Simulation summary

According to r²SCAN+rVV10, Zn4SnO5 [#61] has a heat of formation of -1.61 eV atom⁻¹.
According to G0W0 from HSE06 with spin-orbit coupling, GaSn2Sb [#156] (start: HSE06) has a G0W0 class margin of 0.26 eV, an E_inv (G0W0, negative for inverted bands) of -0.26 eV and a lasting inversion energy from one-shot GW of -0.26 eV.
At the r²SCAN+rVV10 level, InVTe3 [#15] shows a theoretical band gap of 0.00 eV.
According to DFT-r2SCAN, Ti3Ta3Mn6Ge5Si [#38] has a modulus of rigidity of 90 GPa and a modulus of elasticity of 223 GPa.
According to DFT-r2SCAN, Ta5B3 [#63] has a theoretical band gap of 0.00 eV.
At the r²SCAN+rVV10 level, a (013)-oriented surface of ZnSn3Sb2 [#51] shows a work function φ of 4.72 eV.
According to DFT-r2SCAN, LaRhB [#14] has a mass per unit volume of 7.36 g cm⁻³, a decomposition energy (negative if stable) of 72 meV per atom, a cohesive energy of 5.87 eV atom⁻¹ and a N(EF) of 0.25 per eV per atom.
According to DFT-r2SCAN, KSr9Ti6V4N20 [#1] has a mass per unit volume of 4.66 g cm⁻³, a decomposition energy (negative if stable) of 43 meV per atom and a cohesive energy of 5.43 eV atom⁻¹.
According to r²SCAN+rVV10, LiCo(SCN)4 [#10] has a mass per unit volume of 2.30 g cm⁻³ and a cohesive energy of 4.89 eV atom⁻¹.
At the DFT-r2SCAN level, MnFeSb [#186] shows a site magnetic moment (max.) of 3.73 μB, a saturation magnetisation μ_0M_s of 0.00 T, an absolute DOS spin polarization at EF of 0.00 % and an energy by which FM order is favored over the best competing order of -112.6 meV per magnetic atom.
At the DFT-r2SCAN level, Nb4C3N [P63/mmc] shows a mass per unit volume of 7.85 g cm⁻³, a decomposition energy (negative if stable) of 17 meV per atom, a cohesive energy of 7.47 eV atom⁻¹ and a N(EF) of 0.33 per eV per atom.
At the DFT-r2SCAN level, Co2CuGe3 [P21/c] shows a theoretical band gap of 0.00 eV.
At the DFT-r2SCAN level, Be2GeON2 [#119] shows a mass per unit volume of 4.42 g cm⁻³, a decomposition energy (negative if stable) of 50 meV per atom and a cohesive energy of 5.44 eV atom⁻¹.
According to DFT-r2SCAN, FeSnN2 [#33] has a heat of formation of 0.14 eV atom⁻¹.
According to DFT-r2SCAN, Al2Ge [I4/mmm] has a mass per unit volume of 4.17 g cm⁻³, a decomposition energy (negative if stable) of 221 meV per atom, a cohesive energy of 3.47 eV atom⁻¹ and a N(EF) of 0.40 per eV per atom.
According to the RPA on formation and cohesion (on r²SCAN's orbitals), LiZn2ScS4 [P-3m1] has an E_f (RPA) of -1.48 eV atom⁻¹ and an atomisation energy per atom within the random phase approximation (RPA) of 3.79 eV atom⁻¹.